DFT results

Cr1 Rh4 (I4/m) was studied in SevenNet-l3i5 (machine-learned potential), where its G_Hill equals 88.08 GPa, its Hill-averaged Young's modulus equals 238.5 GPa, its elastic constant C11 equals 368.7 GPa, its elastic constant C12 equals 200.4 GPa, its elastic constant C13 equals 249.9 GPa and its elastic constant C33 equals 309.6 GPa. Sc_Al in MoSi2-type Cr2Al (1 in 9) was studied in HSEsol, where its near-Fermi-level density of states (DOS, window half-width ≈ 0.4 eV) equals 0.472 states/eV per atom. Within DFT-r2SCAN, V substituting for Mo in MoCu (P4/mmm) (1 in 16) is found to have a near-Fermi-level density of states (DOS, window half-width ≈ 0.4 eV) of 0.686 states/eV per atom. Within PET-OMat-S+D3(BJ) (machine-learned potential), the (010) ordered In0.5Ga0.5P surface (Cm) (6.0 Å film) is found to have a surface energy σ of 0.92 J/m^2. the (11-20) Au1 P1 Sr1 surface (P-6m2) (4.3 Å film) was studied in r2SCAN+SOC (remark: doubtful: it includes the strain energy of another functional's geometry), where its surface energy σ equals 0.88 J/m^2. Pd_V in orthorhombic InVO4 (1 in 6) was studied in r2SCAN+D3(BJ)-ATM (remark: doubtful: it includes the strain energy of another functional's geometry), where its energy of substitution equals 11.45 eV. Within DFT (LDA), the (100) surface of Pt4Pd3 (Immm) (6.9 Å film) (remark: doubtful: it includes the strain energy of another functional's geometry) is found to have a surface energy σ of 2.55 J/m^2. the (010) Ba1 Ga1 In2 surface (Amm2) (12.6 Å film) was studied in DFT-PBEsol, where its surface energy σ equals 0.51 J/m^2.